Al(CH₃)F₂_ads on molybdenum (111)
functional: optB88-vdW//rev-vdW-DF2
remark: the same calculation in rev-vdW-DF2 missed its lab check on binding energies
harmonic free energy of adsorption at 10 Pa (200 °C): -1.56 eV
harmonic free energy of adsorption at 10 Pa (300 °C): -1.28 eV
harmonic free energy of adsorption at 10 Pa (400 °C): -1.00 eV